Simulation summary

Task: estimate the LAK on r²SCAN geometries result for AlSb (F-43m) with Ge on 1.56% of the Sb sites (2.7×10²⁰ cm⁻³) (periodic array of neutral dopants, at the undoped r2SCAN+rVV10 lattice, no spin-orbit coupling) (remark: not checked against measurements).
Answer: number of mobile holes per impurity atom 1

Q: What does DFT-r2SCAN give for Si3Ge (P-4m2) with Ga on 1.56% of the Ge sites (1.9×10²⁰ cm⁻³) (ordered alloy, periodic array of neutral dopants, at the undoped r2SCAN lattice, no spin-orbit coupling) (remark: not checked against measurements)?
A: The number of mobile holes per impurity atom is 1.

Q: What does HSE06 on r²SCAN+rVV10 geometries give for HfS2, P-3m1 phase, with 5.56% of S replaced by N (1.7 × 10^21 cm^-3) (non-SOC calculation, bulk layered phase, ordered array of charge-neutral dopants, undoped lattice constants from r2SCAN+rVV10) (remark: not checked against measurements)?
A: The number of mobile holes per impurity atom is 1 and the calculated Eg (undoped host) is 1.850 eV.

Task: estimate the LAK on r²SCAN geometries result for AlP (F-43m) with Be on 3.12% of the Al sites (7.6×10²⁰ cm⁻³) (periodic array of neutral dopants, at the undoped r2SCAN lattice, no spin-orbit coupling) (remark: not checked against measurements).
Answer: number of mobile holes per impurity atom 1

Q: What does LAK on r²SCAN geometries give for heavily mercury-doped InP (F-43m, 1.2×10²¹ dopant atoms/cm³ on 6.25% of the indium sites) (periodically arranged neutral impurities, cell dimensions from r2SCAN+rVV10 for the undoped crystal, no spin-orbit interaction) (remark: not checked against measurements)?
A: The number of mobile holes per impurity atom is 1.

Task: estimate the HSE06 on r²SCAN geometries result for BAs (F-43m) with Ge on 3.12% of the As sites (1.1×10²¹ cm⁻³) (periodic array of neutral dopants, at the undoped r2SCAN lattice, no spin-orbit coupling) (remark: not checked against measurements).
Answer: number of mobile holes per impurity atom 1 and calculated Eg (undoped host) 1.825 eV

Task: estimate the HSE06 on r²SCAN geometries result for Si3Ge in the P-4m2 structure with 1.04% substitution of Si by B (3.8×10²⁰ cm⁻³) (ordered alloy, neutral dopants repeated periodically, site with 4 Si neighbors, r2SCAN lattice constants of the undoped host, site symmetry -42m, SOC neglected) (remark: not checked against measurements; another form is close in energy, and other methods may prefer it).
Answer: number of mobile holes per impurity atom 1

Q: What does HSE06 on r²SCAN+rVV10 geometries give for γ-InSe (R3m) doped with P on 3.12% of the Se sites (5.3×10²⁰ cm⁻³) (bulk layered crystal, periodic neutral dopants, site beside 3 In (lower half of its layer, along z), undoped r2SCAN+rVV10 lattice, site symmetry 3m, no SOC) (remark: not checked against measurements; another form is close in energy, and other methods may prefer it)?
A: The number of mobile holes per impurity atom is 1.

Task: estimate the HSE06 on r²SCAN geometries result for AlP (F-43m) with Mg on 3.12% of the Al sites (7.6×10²⁰ cm⁻³) (periodic array of neutral dopants, at the undoped r2SCAN lattice, no spin-orbit coupling) (remark: not checked against measurements).
Answer: number of mobile holes per impurity atom 1 and calculated Eg (undoped host) 2.285 eV